First-principles data

Compound	Space group	System	Theory	Remark	Result
diamond-cubic germanium	-	Ru_Ge defect, spin-1/2 defect with charge -1, symmetry close to C3v, in the experimental host lattice	DD-PBE0 on HSE06 geometries	sensitive to the k-mesh	total germanium spin population 0.71 electrons; total ruthenium spin population 0.29 electrons
rutile germanium(IV) oxide	P4_2/mnm	Ni_Ge defect, charge -1, spin 1/2, about D2h symmetry	HSE06	-	total germanium spin population 0.01 electrons; total nickel spin population 0.90 electrons; total oxygen spin population 0.09 electrons